{"compound": "a free-standing (-111) film of 6 cation layers cut from monoclinic (P21/c) Hf0.5Zr0.5O2", "system": "Hf and Zr in alternate planes, with 2 H2O taken up on each face, doped with 1 Sr for Hf and 1 O vacancy per 44 Å² cell, dopants in the middle layers", "method": "one-shot HSE06 on r²SCAN+rVV10 orbitals and geometries", "remark": "not checked against measurements", "ΔE_sol (host + rock-salt SrO → doped host + monoclinic HfO₂) [eV per Sr]": 1.560}
{"compound": "a free-standing (111) film of 6 cation layers cut from polar orthorhombic (Pca21) ZrO2", "system": "polar axis c, with 1 × (OH⁻ added on the positive face and H⁺ added on the negative face), doped with 1 Sr for Zr and 1 O vacancy per 46 Å² cell, dopants in the outermost cation layer at the polarization's negative face", "method": "LDA on r²SCAN+rVV10 geometries", "remark": "not checked against measurements; includes a lasting rearrangement of the host", "ΔE_sol (host + rock-salt SrO → doped host + monoclinic ZrO₂) [eV per Sr]": -1.387}